Computed values

- ordered Sn0.5Ge0.5O2 (#109), Sn-site Sb, 25% Sb: GGA-PBE lattice constant a 6.643 Å, length of lattice vector c 6.198 Å, average bond length at the dopant site (6 nearest neighbors) 2.052 Å, relative change in volume per atom 1.590 %